First-principles data

* (101)-oriented alpha-cristobalite SiO2 with 4.9 Q3 Si-OH surface sites per nm², loss peak (mostly the O-H stretch of weakly hydrogen-bonded OH bonded to Si; the lower in wavenumber of 2 such) in the infrared difference spectrum (after less before, reacting groups only, field normal to the surface, 20 cm-1 line width) of the step O-H* + Ru(EtCp)(dmpd) → O-Ru(dmpd)* + EtCpH (dmpd = 2,4-dimethylpentadienyl), cell covering 1.6 square nanometres: r²SCAN+rVV10 (remark: not checked against measurements; the product may have lower forms) per-cell reduction in infrared intensity I_IR, from peak height as a single-line equivalent 18 km/mol